First-principles data

With HSE06 on r²SCAN geometries, we obtain for an In atom (bonded to 5 O; 3.19 Å from the defect) at interstitial H (charge -1; as H on metal; nearest metals Zn at 1.6 Å, In at 1.8 Å, Ga at 2.5 Å, Zn at 3.0 Å and In at 3.2 Å) in a-InGaZnO4 (cooling rate 270 K/ps) (remark: such values missed their lab check, which had only other elements; a learned potential made the glass; usually not the lowest form at this charge) a C_Q (e²qQ/h) of ¹¹⁵In of 284 MHz.